CHCHCHCHCHC(ads) on TiSi2(021) (C49 structure, Si termination, a < c < b) was studied in r²SCAN+rVV10//rev-vdW-DF2 (remark: the same calculation in rev-vdW-DF2 missed its lab check), where its energy of formation from CH4(g) and H2(g) equals 7.02 eV.
Within rev-vdW-DF2//r²SCAN+rVV10, TiCl4 adsorbed on a full inhibitor layer of aniline (bound by aniline → C6H6N* + ½ H2; 1.9 per nm²) on clean ruthenium (0001) surface (cell footprint 1.57 nm²) (remark: not checked against measurements) is found to have a molecular adsorption energy (negative if bound) of -2.26 eV.
Within PBEsol on HSE06 geometries, a native N interstitial (N(i)) in AlN (charge 0, spin 1/2, about Cs symmetry, nucleus: Al with 4 N at 1.84 to 1.88 Å, 2.56 Å from the atom with the most spin, mean of 2 alike) is found to have a ²⁷Al C_Q of 8.46 MHz and a spin density integrated over the atom's Voronoi cell of 0.025 electrons.
Within DFT-PBEsol, perovskite-phase CaSnO3 (stress-free Pnma crystal, a ≤ b ≤ c along the pseudocubic cell edges) (remark: the same calculation in PBEsol on the r2SCAN+rVV10 structure missed its lab check) is found to have an aa component of the electronic dielectric tensor of 4.37, an ε_∞ along b of 4.41 and a high-frequency relative permittivity parallel to the c axis of 4.41.
Within optB88-vdW//rev-vdW-DF2, the Langmuir–Hinshelwood step H2* + Cl* → HCl* + H* on Si-terminated TaSi2(10-12) (remark: the same calculation in rev-vdW-DF2 missed its lab check) is found to have an E_a relative to separately adsorbed reactants of 1.15 eV.
Te diffusion along the Σ9 (221)[1-10] symmetric tilt grain boundary in fcc Ag was studied in RPBE (remark: the same calculation in r2SCAN missed its lab check), where its Q ∥ [1-10] (incl. any defect formation) equals 0.47 eV and its Q ∥ [11-4] (incl. any defect formation) equals 0.54 eV.
Within B2GP-PLYP-D3(BJ)//ωB97X-D3(BJ), the gas-phase dissociative ionization e⁻ + SiCl2(SMe) → SiCl2 + SMe⁺ + 2 e⁻ (remark: not checked against measurements) is found to have a thermochemical threshold E_th(0 K) of 11.09 eV.
GaMe3 adsorbed on bare bixbyite In2O3(111) (molecular adsorption, coverage 0.56 nm⁻²) was studied in rev-vdW-DF2//r²SCAN+rVV10 (remark: not checked against measurements; at best metastable, as a reacted form is lower in r2SCAN+rVV10), where its adsorption energy (negative if bound) equals -1.19 eV.
Within scalar-relativistic r²SCAN, an isolated pair of neutral Li and Pb atoms (lowest electronic state found, positive if the Pb end is positive) is found to have a μ(R = 0.9 Å) of -2.22 D, a μ(R = 1 Å) of -1.95 D, a μ(R = 1.1 Å) of -1.78 D, a μ(R = 1.2 Å) of -1.68 D, a μ(R = 1.3 Å) of -1.65 D and a μ(R = 1.4 Å) of -1.68 D.
the aqueous conversion of [Hf(C6H5O7)(OH)3]²⁻ (octahedral, singlet, ligand bound by 1 alcohol OH and 2 carboxyl O, protonated at coordinated alcohol O) to [Hf(C6H5O7)(OH)3]²⁻ (octahedral, singlet, ligand bound by 1 alcohol O and 2 carboxyl O, protonated at carboxyl O) (ligand, in any protonation state: citrate) was studied in ωB97M-V/SMD//B3LYP-D4 with 12 explicit outer waters and a learned potential's vibrations (remark: not checked against measurements; unsure by about 10 kJ/mol), where its ΔG⦵ at 25 °C equals 9.0 kJ mol⁻¹.
Within transition-state theory on optB88-vdW//r²SCAN+rVV10, the reaction [C6H13S]* + Hf(NMe2)4 → NMe2* + [C6H13S]Hf(NMe2)3 (Hf(NMe2)4 = tetrakis(dimethylamido)hafnium) at a full inhibitor layer of hexanethiol (bound by HexSH → C6H13S* + ½ H2; 6.1 per nm²) on clean tungsten (110) surface (1.48 nm² surface unit cell, gas-phase pressure of 10 Pa) (remark: not checked against measurements; from a constrained structure, not a true saddle; the final products' energy is unknown; with estimated vibrations) is found to have a lg(r_net / s⁻¹) per site, competing pathways excluded, T = 150 °C of -141.1, a lg(r_net / s⁻¹) per site, competing pathways excluded, T = 250 °C of -115.4 and a lg(r_net / s⁻¹) per site, competing pathways excluded, T = 350 °C of -98.0.
an intermediate in the gas-phase ligand metathesis HfF4 + AlI3 → HfF3I + AlFI2 (multiplicity 1, old and new bonds coexisting, off-pathway) was studied in r²SCAN-D4//ωB97X-D3(BJ) (remark: not checked against measurements), where its relative enthalpy ΔH at 298 K (isolated reactants taken as zero) equals -110.7 kJ mol⁻¹.
Within rev-vdW-DF2, CH3CHCH(ads) → CH2CHCH(ads) + H(ads) on Al-terminated θ-phase CuAl2(001) (remark: this method missed its lab check) is found to have an activation barrier relative to the adsorbed reactant of 1.22 eV.
Within ωB97M-V//ωB97X-D3(BJ), loss of neutral CO from RhBr(CO)2⁻ to form RhBr(CO)⁻ in the gas phase (remark: not checked against measurements) is found to have a dissociation energy at 0 K of 1.10 eV.
Within DFT-HSE06, interstitial H near the monoclinic ZrO2(001)/amorphous SiO2 interface (0.9 Å from interface 1 in a-SiO2, bonded to 1 O for q = +1 and to 1 Si for q = -1) (remark: one site in one model; includes a wider rearrangement of the stack; the H stays a proton, with its electrons on the stack's own atoms; its depth differs with its charge; this method missed its lab check) is found to have an effective correlation energy U_eff at charge state 0 of -2.34 eV.
Sb/N co-substituted rutile TiO2 (1 Ti-site Sb and 1 O-site N per 8 f.u.) (lowest-energy configuration found, zero stress, space group Imm2) was studied in r²SCAN+rVV10 (remark: not checked against measurements), where its calculated bandgap energy equals 2.01 eV.
Within BEEF-vdW on rescaled rev-vdW-DF2 geometries, Ta_Rh in the outermost atomic layer of Rh(111) (remark: the same calculation in rev-vdW-DF2 missed its lab check on pure metals) is found to have a substitution energy of Ta for Rh relative to bulk Ta and bulk Rh of -1.65 eV and a ΔE_seg (this site minus the equivalent site at 4.3 Å depth) of 0.43 eV.
a 2-atom Al cluster on bare α-Al2O3(0001) (lowest form found, unreacted with the surface) was studied in HSE06+D3(BJ)//r²SCAN+rVV10 (remark: the same calculation in r2SCAN+rVV10 missed its lab check), where its island binding energy per atom with respect to well-separated adatoms (> 0 if bound) equals 0.08 eV, its detachment energy of one atom to an isolated adatom equals 0.16 eV and its average energy per atom needed to remove all atoms of the cluster from the surface to vacuum as free atoms equals 2.79 eV.
Within r²SCAN+rVV10, one H2O molecule in amorphous-phase HfO2 (at rest in the lowest-energy site of one cell, centered 0.93 Å from the nearest atom of the pristine glass, shortest contact H–O 1.51 Å) (remark: a learned potential made the glass; bonds of the glass change; for the intact gas, which may also react with the glass) is found to have an overall charge on the molecule by Bader partitioning of 0.01 e, a longest intramolecular bond length of 1.019 Å, a largest atomic displacement u_max (glass atoms only) of 1.52 Å, a deformation energy of the glass of 1.22 eV and a locked-in strain energy following removal of the guest species of 0.38 eV.
Within TASK, vacant O site near the boundary between non-crystalline ZrO2 and non-crystalline Al2O3 (3.0 Å deep in the a-Al2O3 layer measured from interface 1, bonded to 3 Al) (remark: one site in one model; not converged with the cell's size; a lower structure may be missing; the same calculation in HSE06 missed its lab check) is found to have an effective correlation energy U_eff at charge state +1 of -0.76 eV.
GaN [P6_3mc] (WZ, [10-10] tension, other σ_ij = 0) was studied in DFT-r2SCAN, where its stored elastic energy at 15% elongation equals 211.5 meV per atom, its stored elastic energy at 17.5% elongation equals 276.3 meV per atom, its stored elastic energy at 20% elongation equals 342.5 meV per atom and its stored elastic energy at 22.5% elongation equals 401.2 meV per atom.
Within ωB97M-V//ωB97X-D3(BJ), the capture of a free electron by vapor-phase Rh(CO)(PF3) with dissociation to Rh(PF3)⁻ + CO (remark: not checked against measurements) is found to have a thermochemical threshold E_th(0 K) of 0.10 eV.
Within RPBE, the silicon vacancy on the silicon-terminated (011) face of IrSi in the MnP structure (without reconstruction, thermodynamically most stable termination) (remark: the same calculation in r2SCAN missed its lab check on pure metals' adatoms; the perfect crystal would probably distort at 0 K; the crystal distorts easily, so it may depend on the cell) is found to have a migration energy E_m for motion across [100] of 1.40 eV.
Within binary-encounter-Bethe (BEB) theory on Hartree-Fock orbitals with an ωB97M-V threshold, gaseous [CuCl]2 (name: copper monochloride dimer) (remark: not checked against measurements; Hartree-Fock's electronic state may differ from DFT's) is found to have a σ_max (total electron-impact ionization) of 11.3 Å² and a peak position of the electron-impact ionization cross section of 104 eV.
Within r²SCAN-D4//ωB97X-D3(BJ), the Fe(CO)2 + H⁺ + 2e⁻ channel in the electron ionization of gas-phase FeH(CO)2 (remark: not checked against measurements; the double hybrid and the other functionals disagree; a ground state's spin is unsure) is found to have a thermochemical threshold E_th(0 K) of 16.14 eV.
the gas-phase dissociation GeH3(OtBu) → GeH2(OtBu) + H was studied in B2GP-PLYP-D3(BJ)//ωB97X-D3(BJ) (remark: not checked against measurements), where its dissociation energy at 0 K equals 3.43 eV.
Within r²SCAN on r²SCAN+rVV10 geometries, an N atom (bonded to 2 H, and to 2 Ir of the surface) of intact adsorbed NH2 on adsorbate-free Ir(111) (adsorbed at an areal density of 0.98/nm²) is found to have a Bader effective charge of nitrogen in the ground state of -1.11 e, a Q_Bader of N (final state, incl. core-hole charge) of -1.20 e and a number of electrons gained by the adsorbate on core-hole formation from Bader analysis, which overestimates the charge transfer of 0.68.
Within r²SCAN+rVV10, polar o-ZrO2 with 9.38% of the cations replaced by Cd and 4.69% of the O sites left vacant as compensation (no applied stress, random alloy modelled by one Zr29Cd3O61 SQS, single-domain, axis convention: 1 the longest axis, 3 parallel to P on the fluorite-referenced branch) (remark: not checked against measurements; the polar phase is strongly distorted) is found to have a 33 component of the piezoelectric stress tensor e of 0.81 C m⁻², a 31 component of the piezoelectric stress tensor e of 1.74 C m⁻², a 32 component of the piezoelectric stress tensor e of -0.90 C m⁻², a 15 component of the piezoelectric stress tensor e of 0.46 C m⁻² and a 24 component of the piezoelectric stress tensor e of 0.76 C m⁻².
atomic Ru adsorbed on Al-terminated RuAl(100) was studied in optB88-vdW//rev-vdW-DF2 (remark: the same calculation in rev-vdW-DF2 missed its lab check), where its formation energy relative to Ru(s) equals 1.37 eV.
Within PBEsol ΔSCF on r²SCAN+rVV10 geometries, bare tetragonal SrTiO3(001), TiO2-ended (remark: its lab check passed, but had no case like this; the real surface's full reconstruction is left out; its calibration, in a metal, may not carry over) is found to have a vacuum-referenced Sr 3d5/2 XPS binding energy of the interior component at a depth of roughly 4 Å (calibrated to a single measured peak) of 137.55 eV and a vacuum-referenced Ti 2p3/2 XPS binding energy of the interior component at a depth of roughly 4 Å (calibrated to a single measured peak) of 461.77 eV.
the gas-phase reaction IrCl(CO)3 → Ir(CO)3 + Cl was studied in CCSD(T)//PBE0-D3(BJ) (remark: not checked against measurements), where its heat of reaction, ΔH, at 298 K equals 386.5 kJ mol⁻¹.
Substitutional Cu on the Ba site (CuBa) in tetragonal BaTiO3 [P4mm] was studied in DFT-r2SCAN (remark: the perfect host is probably unstable at 0 K; the spin is unsure), where its no. of unpaired electrons for defect charge +1 equals 0.0, its no. of unpaired electrons for defect charge 0 equals 1, its no. of unpaired electrons for defect charge -1 equals 0.0 and its local magnetic moment on the Cu atom in charge state 0, within its PAW sphere equals 0.59 μB.